crystal  system  functional  remark  result
slab of Si(111) whose top-layer atoms are each capped with one H  etch step (*Si)GeH2F + HCl(g) → *SiH + GeH2ClF(g) (HCl breaking the last Ge-Si back bond), in-plane cell area of 1.15 nm²  r²SCAN+rVV10  its k-points omit Γ, so the gap may be too wide  calculated gap of the thin slab with its surface states (before the step) 1.43 eV; calculated gap of the thin slab with its surface states (at the transition state) 1.43 eV; calculated gap of the thin slab with its surface states (after the step, with any gaseous product gone) 1.43 eV
α-cristobalite SiO2(101) with 4.9 single silanols per nm²  reaction O-H* + SiH3(NMe2) → O-SiH3* + HNMe2 (first ligand exchange), 1.63 nm² cell  HSE06-D3(BJ)//r²SCAN+rVV10  -  calculated gap of the thin slab with its surface states (before the step) 7.75 eV; highest occupied level of the slab (before the step, relative to vacuum) -9.19 eV; lowest unoccupied level of the slab (before the step, relative to vacuum) -1.44 eV; calculated gap of the thin slab with its surface states (at the transition state) 6.74 eV; calculated gap of the thin slab with its surface states (after the step, with any gaseous product gone) 7.57 eV; highest occupied level of the slab (after the step, with any gaseous product gone, relative to vacuum) -8.87 eV